crystal	system	method	remark	mean Mg polar displacement ⟨ua⟩ [Å]	site-averaged Mg polar displacement δb [Å]	mean polar off-centring of magnesium along the c axis [Å]	point-charge polarization with formal ionic charges [μC cm⁻²]
rock-salt-structured MgO with Mg-site Cd substitution (8 in 16 f.u.)	SG P1, 1 SQS cell, unstressed, pc axes a ≤ b ≤ c	GGA-PBEsol	not checked against measurements; includes local shifts around the defects	0.002	0.002	0.004	0.1
MgO (rock salt) with 4 of Mg substituted by Y plus 2 Mg-site vacancies in 16 formula units	lowest-energy configuration found, zero stress, space group C2, pseudocubic axes with a ≤ b ≤ c	LDA	not checked against measurements; includes local shifts around the defects	0.000	0.005	0.005	0.3